DFT results

We ran OFR2 on the (110) surface of TiRhCoZn [F-43m] (6.2 Å film) and found that its average DOS within approximately ±0.2 eV of the Fermi level is 0.679 states/eV per atom.
We ran OFR2 on Sr2InSn [P2_1/m] and found that its average DOS within approximately ±0.2 eV of the Fermi level is 0.554 states/eV per atom.
When ScAsTe [P4/nmm] is calculated with r2SCAN+SOC, the average DOS within approximately ±0.2 eV of the Fermi level is 0.337 states/eV per atom.
When the (100) surface plane of Rh2Pd [I4/mmm] (film thickness 4.0 Å) is calculated with BLYP, the average DOS within approximately ±0.2 eV of the Fermi level is 2.022 states/eV per atom.